First-principles data

DFT (PBEsol) gives a neutral Si vacancy in orthorhombic Ba₃Ge₂Si₂ (Immm, no. 71) (35-site supercell) a DOS near EF (about ±0.4 eV) of 0.502 states/eV per atom.

rVV10 gives monoclinic SnPt₃Se₈ (C2/m, no. 12) (remark: doubtful: it relaxed to a cell whose proportions differ from the given one's by over 8%) a DOS near EF (about ±0.4 eV) of 0.240 states/eV per atom.

r2SCAN+rVV10 gives an Y dopant on a Zr site (next to 12 Cr, 3 Ta and 1 Zr) in monoclinic Zr₃TaCr₈ (Cm, no. 8) (1 of 9 replaced) a DOS near EF (about ±0.4 eV) of 0.673 states/eV per atom.

OFR2 gives a neutral Zr vacancy (site 2 of 3) in rhombohedral Sc₃Zr₅N₈ (R3̄m, no. 166) (32-site supercell) a DOS near EF (about ±0.4 eV) of 0.220 states/eV per atom.

DFT (PBEsol) predicts that neutral interstitial Ne in rhombohedral Y₈SiAs₄S₃ (R3̄m, no. 166) (32-site supercell) has a DOS near EF (about ±0.4 eV) of 0.228 states/eV per atom.

HISS predicts that a Zr dopant on a Nb site in A15 Nb₃Rh (1 of 24 replaced) has a DOS near EF (about ±0.4 eV) of 0.450 states/eV per atom.

DFT (PBEsol) predicts that a Bi dopant on a Pb site in tetragonal Cs₂PbCrCl₆ (I4/m, no. 87) (1 of 4 replaced) has a DOS near EF (about ±0.4 eV) of 0.172 states/eV per atom, a spin polarization ratio near the Fermi energy of 98.63 %, a net magnetic moment of the simulation cell (spin only) of 17 μ_B and a largest local spin magnetic moment μ_spin of 3.547 μ_B.

DFT (PBEsol) predicts that cubic Laves phase TiCo₂ has a DOS near EF (about ±0.4 eV) of 1.390 states/eV per atom.